Formula & Space group & System & Functional & Remark & Result \\
\hline
titanium disilicide (TiSi$_{2}$) & Fddd & Sn interstitial (Sn$_{\mathrm{i}}$) & optB86b-vdW on r2SCAN geometries & not checked against measurements; it pushes an atom of Si off its site & solution energy (against bulk Sn) 3.54 eV \\
amorphous Ga-Zn oxide (Ga:Zn = 1:1) & - & O atom (bonded to 3 Ga; 3.99 Å from the defect) at interstitial H (charge -1; as H on metal; nearest metals Ga at 1.6 Å, Ga at 2.2 Å, Ga at 3.0 Å, Zn at 3.1 Å and Zn at 3.3 Å) & r²SCAN & such values missed their lab check; a learned potential made the glass; usually not the lowest form at this charge & quadrupole coupling C_Q of ¹⁷O 6.10 MHz; field-gradient asymmetry η 0.27 \\